Simulation summary

Q: What does r2SCAN+rVV10 with HSE06 band edges give for rhombohedral Ge4As2Te7 (0001) contacted by tetragonal TiAl (101) (remark: this method failed a lab check: a barrier's change between two metals on one substrate)?
A: The hole Schottky barrier is 0.108 eV.

Task: estimate the r2SCAN with hybrid band edges result for the GaN–amorphous Al0.6Ho0.4O1.5 interface (remark: a learned potential made the glass; 4f levels left out).
Answer: valence-band offset ΔEv (barrier for holes) 1.04 eV

Task: estimate the r2SCAN with hybrid band edges result for the 4H-SiC–amorphous SiO0.8N0.8 interface (remark: a learned potential made the glass).
Answer: valence-band offset ΔEv (barrier for holes) 0.931 eV

Q: What does r2SCAN with HSE06 band edges give for LuZr on an amorphous ZrO2 substrate (remark: a learned potential made the glass; doubtful)?
A: The hole Schottky barrier is 4.27 eV.

Q: What does r2SCAN with HSE06 band edges give for Zr3Sr on amorphous SiO2 (remark: a learned potential made the glass; doubtful)?
A: The hole Schottky barrier is 6.31 eV.

Task: estimate the r2SCAN with HSE06 band edges result for Rh3Pd on an amorphous SiO2 substrate (remark: a learned potential made the glass; doubtful).
Answer: hole Schottky barrier 4.63 eV

Q: What does r2SCAN with HSE06 band edges give for V3Nb on an amorphous HfSiO4 substrate (remark: a learned potential made the glass; doubtful)?
A: The hole Schottky barrier is 4.66 eV.

Q: What does r2SCAN with HSE06 band edges give for Mg on an amorphous HfSiO4 substrate (remark: a learned potential made the glass; doubtful)?
A: The hole Schottky barrier is 5.16 eV.

Task: estimate the r2SCAN+rVV10 with HSE06 band edges result for cubic PbS (111) contacted by tetragonal Ni2B (110) (remark: this method failed a lab check: a barrier's change between two metals on one substrate).
Answer: hole Schottky barrier 0.666 eV

Q: What does r2SCAN with HSE06 band edges give for Ti3Sn on an amorphous Al2O3 substrate (remark: a learned potential made the glass; doubtful)?
A: The hole Schottky barrier is 4.73 eV.

Q: What does r2SCAN with HSE06 band edges give for Ti3Mg on an amorphous SiO2 substrate (remark: a learned potential made the glass; doubtful)?
A: The hole Schottky barrier is 5.85 eV.

Q: What does r2SCAN with HSE06 band edges give for Ca3Cr on an amorphous HfO2 substrate (remark: a learned potential made the glass; doubtful)?
A: The hole Schottky barrier is 4.62 eV.